Simulation summary

[HSE06 on r2SCAN geometries] low-density a-InGaZnO4 (ρ = 5.53 g/cm³), Zn atom (bonded to 5 O; to 4 O without the defect; 3.52 Å from the defect) at interstitial H (charge +1; as a hydroxyl; nearest metals Zn at 2.5 Å, Ga at 2.5 Å, Zn at 2.5 Å, Ga at 2.7 Å and Zn at 3.0 Å) (remark: such values missed their lab check; a learned potential made the glass): ⁶⁷Zn NQCC (C_Q) = -14.9 MHz